Computed values

With B2GP-PLYP-D3(BJ)//ωB97X-D3(BJ), we obtain for the dissociative attachment process e + CHClI → H + CClI⁻ in the gas phase (remark: not checked against measurements) a 0 K thermochemical threshold energy of 1.82 eV.